Simulation summary

According to a fit to the RPA's screening (on r2SCAN's bands), orthorhombic calcium lead sulfide (Ca₂PbS₃) (Cmcm, orthorhombic) has an inverse screening radius of 1.23 Å⁻¹. At the a fit to the RPA's screening (on r2SCAN's bands) level, BaSr3Sc2Ga2O10 (P21) shows an inverse screening radius of 1.37 Å⁻¹. At the a fit to the RPA's screening (on r2SCAN's bands) level, NaMgBrCl2 (Pnma) shows an inverse screening radius of 1.25 Å⁻¹. At the a fit to the RPA's screening (on r2SCAN's bands) level, tetragonal silver beryllium aluminum telluride (AgBe₂AlTe₄) (I4̄, tetragonal) shows an inverse screening radius of 1.19 Å⁻¹. At the a fit to the RPA's screening (on r2SCAN's bands) level, BeGaAsTe (Pmn21) shows an inverse screening radius of 1.19 Å⁻¹. According to a fit to the RPA's screening (on r2SCAN's bands), monoclinic zinc beryllium selenide (ZnBe₂Se₃) (Cc, monoclinic) has an inverse screening radius of 1.26 Å⁻¹. According to a fit to the RPA's screening (on r2SCAN's bands), tetragonal BaSiBr (I4̄, tetragonal) has an inverse screening radius of 1.10 Å⁻¹. At the a fit to the RPA's screening (on r2SCAN's bands) level, tetragonal barium tungsten oxide (Ba₂WO₅) (P4mm, tetragonal) shows an inverse screening radius of 1.34 Å⁻¹. According to a fit to the RPA's screening (on r2SCAN's bands), orthorhombic Cd₅P₂I₄ (C222, orthorhombic) has an inverse screening radius of 1.15 Å⁻¹. According to a fit to the RPA's screening (on r2SCAN's bands), cubic ordered Mg₀.₇₅Hg₀.₂₅Se (P4̄3m, cubic) has an inverse screening radius of 1.14 Å⁻¹. According to a fit to the RPA's screening (on r2SCAN's bands), ZnHfN2 (P3m1) has an inverse screening radius of 1.45 Å⁻¹. According to a fit to the RPA's screening (on r2SCAN's bands), tetragonal zinc gallium tin phosphide (ZnGa₂SnP₄) (I4̄, tetragonal) has an inverse screening radius of 1.23 Å⁻¹. At the a fit to the RPA's screening (on r2SCAN's bands) level, trigonal caesium selenite (P3̄m1, trigonal) shows an inverse screening radius of 1.27 Å⁻¹. At the a fit to the RPA's screening (on r2SCAN's bands) level, tetragonal AgBS₂ (I4̄2d, tetragonal) shows an inverse screening radius of 1.38 Å⁻¹. According to a fit to the RPA's screening (on r2SCAN's bands), PbBi12O20 (I23) has an inverse screening radius of 1.28 Å⁻¹. According to a fit to the RPA's screening (on r2SCAN's bands), tetragonal lithium metaborate (I4̄2d, tetragonal) has an inverse screening radius of 1.54 Å⁻¹. According to a fit to the RPA's screening (on r2SCAN's bands), monoclinic tantalum oxide tribromide (P2₁/m, monoclinic) has an inverse screening radius of 1.10 Å⁻¹. According to a fit to the RPA's screening (on r2SCAN's bands), rock-salt strontium monotelluride has an inverse screening radius of 1.15 Å⁻¹. According to a fit to the RPA's screening (on r2SCAN's bands), monoclinic BeSnP₂O₈ (C2, monoclinic) has an inverse screening radius of 1.46 Å⁻¹. At the a fit to the RPA's screening (on r2SCAN's bands) level, monoclinic lithium metavanadate (P2₁/c, monoclinic) shows an inverse screening radius of 1.33 Å⁻¹. At the a fit to the RPA's screening (on r2SCAN's bands) level, trigonal Be₁₀O₇N₂ (P3m1, trigonal) shows an inverse screening radius of 1.52 Å⁻¹. At the a fit to the RPA's screening (on r2SCAN's bands) level, orthorhombic Rb-K-Pt compound RbKPt (Pnma, orthorhombic) shows an inverse screening radius of 1.14 Å⁻¹. According to a fit to the RPA's screening (on r2SCAN's bands), trigonal TiMgAs₂O₆ (P3m1, trigonal) has an inverse screening radius of 1.31 Å⁻¹. At the a fit to the RPA's screening (on r2SCAN's bands) level, pyrargyrite silver orthothioantimonite shows an inverse screening radius of 1.29 Å⁻¹.